Simulation summary

crystal & space group & functional & result \\
\hline
Ti6NbIn3 & P21/m, #11 & r²SCAN & ρ × λ (worst axis) 52.8 ×10⁻¹⁶ Ω m²; spin polarization of the current 31 % \\
ScTiAg4 & P4/mmm & r²SCAN & ρ × λ (worst axis) 56.2 ×10⁻¹⁶ Ω m² \\
PrNiGa2 & Cmmm, #65 & r²SCAN & ρ × λ (worst axis) 45.5 ×10⁻¹⁶ Ω m² \\
W2RuIr5 & Amm2, #38 & r²SCAN & ρ × λ (worst axis) 13.1 ×10⁻¹⁶ Ω m² \\
Ta3MoSeS7 & R3m, #160 & r2SCAN+rVV10 & ρ × λ (worst axis) 600 ×10⁻¹⁶ Ω m²; spin polarization of the current 14 % \\
Pd2Pt5Al & I4/mmm, #139 & r²SCAN & ρ × λ (worst axis) 26.1 ×10⁻¹⁶ Ω m² \\
triclinic IrTe2 & P-1, #2 & r2SCAN+rVV10 & ρ × λ (worst axis) 84.0 ×10⁻¹⁶ Ω m² \\
Ba2Zn4SnGe3 & P-4m2, #115 & r²SCAN & ρ × λ (worst axis) 189 ×10⁻¹⁶ Ω m² \\